[TM] CaMgAuIn [Cmc2₁, No. 36] (remark: doubtful: it includes the strain energy of another functional's geometry): formation energy from the elements = -0.50 eV per atom
[DFT-LDA] GeAs₂Te₄ [R3̄m, No. 166], substitutional phosphorus impurity at the germanium site (P_{Ge}), 1 in every 4 substituted (remark: doubtful: it includes the strain energy of another functional's geometry): ΔE_sub = 1.22 eV
[vdW-DF2] Hf₃N₂O₃ [Cm, No. 8], substitutional selenium impurity at the nitrogen site (Se_{N}) (site 1 of 4), 1 in every 8 substituted: net μ_spin per cell = 1 μ_B, largest on-site spin moment = 0.215 μ_B
[r2SCAN meta-GGA] Nb₂AuC [P6₃/mmc, No. 194], substitutional nitrogen impurity at the carbon site (N_{C}), 1 in every 8 substituted: ΔE_sub = -0.91 eV
[r²SCAN+SOC] Fe2P-type Pt₂Ge: cell volume per atom = 15.5 A^3/atom
[OFR2] MgCdTe₂ [C2/m, No. 12], neutral antisite cadmium on the tellurium sublattice (Cd_{Te}) (next to 4 Cd and 2 Mg), 48 atoms per supercell: D(E) averaged from about 0.4 eV below to about 0.4 eV above EF = 0.109 states/eV per atom
[SG4] CsScGeBr₆ [P312, No. 149] (remark: doubtful: it includes the strain energy of another functional's geometry): formation energy from the elements = -1.44 eV per atom
[TPSS] cesium hexafluorostannate (Cs₂SnF₆) [P3̄m1, No. 164]: formation energy from the elements = -2.77 eV per atom
[PET-OMat-S (machine-learned potential)] TiMnSb [P4/nmm, No. 129]: cell volume per atom = 17.4 A^3/atom
[DFT-LDA] CoAs₂O₆ [P3̄1m, No. 162], (112̄0) surface, 9.6 Å thick (remark: not the ground state): magnetic moment per atom = 0.33 μ_B/atom
[HSE06 hybrid DFT] Na2Ca2C3O9 [Amm2], Cl substituting for O (site 3 of 4), 5.56% Cl: cell length a = 5.040 Å, lattice constant b = 11.04 Å, lattice constant c = 7.075 Å, mean distance between the dopant and the closest atom = 2.726 Å, change in average atomic volume = 0.748 %
[HSE06 hybrid DFT] Hf₄Zr₂CN₅ [C2/m, No. 12] (remark: doubtful: it includes the strain energy of another functional's geometry): formation energy from the elements = -1.72 eV per atom
[r²SCAN+rVV10+SOC] HfFeCoGa [F4̄3m, No. 216], substitutional tin impurity at the gallium site (Sn_{Ga}), 1 in every 8 substituted (remark: doubtful: it includes the strain energy of another functional's geometry): ΔE_sub = 0.82 eV
[DFT (PBEsol)] CdMgHg₂S₃Se [Pm, No. 6] (remark: doubtful: the gap is so narrow that the bands may be inverted): average electron effective mass = 0.04 m_0
[HSE06 hybrid DFT] Ba3CaRh2O9 [P-3m1]: D(E) averaged from about 0.4 eV below to about 0.4 eV above EF = 0.174 states/eV per atom, spin polarization P close to the Fermi level = -100 %, largest on-site spin moment = 1.024 μ_B
[DFT-LDA] Li2SiS3 [Cmc21]: directionally averaged hole effective mass (harmonic mean) = 1.153 m_0